Cu2O(100) with 5.6 bridging OH per nm² (a model of copper's native oxide) versus amorphous SiO2 with 4.1 OH per nm², initial uptake of tricarbonyl(1,3-cyclohexadiene)ruthenium with no inhibitor, precursor at 10 Pa by transition-state theory on r²SCAN+rVV10 (no better than guessing on published processes) (remark: this method missed its lab check on sticking probabilities; first steps on ideal surfaces, not a film's selectivity; one patch of a glass that a learned potential made; the limits are for a further step that takes 1 s or no time; the slab has a lower form; this approach missed its lab check on selectivity; uptake on SiO2 may be too low) → lower limit of log10 of the uptake rate on oxidised Cu over that on SiO2 at 150 °C -6.2, lower limit of log10 of the uptake rate on oxidised Cu over that on SiO2 at 250 °C -4.5, lower limit of log10 of the uptake rate on oxidised Cu over that on SiO2 at 350 °C -3.6, upper limit of lg(R_Cu,ox/R_SiO2) at T = 150 °C 1.6, upper limit of lg(R_Cu,ox/R_SiO2) at T = 250 °C 4.1, upper limit of lg(R_Cu,ox/R_SiO2) at T = 350 °C 3.5